Calculated properties

crystal, symmetry, case, functional, remark, spin-up minus spin-down electron count in the atom's Voronoi cell [electrons]
monoclinic HfO2, P21/c, "interstitial Ti, charge -1, spin 1/2, about C1 symmetry, nucleus: Hf with 7 O at 2.10 to 2.30 Å and 1 Ti at 2.51 Å, 2.51 Å from the atom with the most spin", DD-PBE0 on HSE06 geometries, -, 0.070
Si-I, -, "Te–vacancy pair (V_Si–Te_Si), charge +1, spin 1/2, about Cs symmetry, nucleus: Si with 4 Si at 2.35 to 2.36 Å, 5.91 Å from the atom with the most spin, mean of 2 alike", r²SCAN on HSE06 geometries, -, 0.016
beta-Si3N4, "P63/m, #176", "silicon–nitrogen divacancy (V_Si–V_N), charge 0, spin 1/2, on the N site with 3 Si at a mean 1.73 Å, about Cs symmetry, nucleus: Si with 4 N at 1.63 to 1.77 Å, 4.28 Å from the atom with the most spin, mean of 2 alike", DD-PBE0 on HSE06 geometries, -, 0.002
3C-SiC, F-43m, "vacancy of Si, 3C polytype, charge -1, spin 3/2, about Td symmetry, nucleus: Si with 4 C at 1.89 Å, 3.46 Å from the atom with the most spin, mean of 12 alike", r²SCAN on HSE06 geometries, -, -0.001
sinoite (Si2N2O), -, "vacancy–N defect pair (V_O–N_O), charge 0, spin 1/2, about Cs symmetry, nucleus: Si with 1 O at 1.62 Å and 3 N at 1.72 to 1.73 Å, 3.85 Å from the atom with the most spin, mean of 2 alike", hybrid DFT (HSE06), -, 0.000
α-quartz SiO2, -, "P–F defect pair (P_Si–F_O), charge -1, spin 1/2, about C1 symmetry, nucleus: P with 3 O at 1.62 to 1.74 Å and 1 Si at 2.47 Å, part of the defect and with the most spin", r²SCAN on HSE06 geometries, this charge is never the stable one, 0.399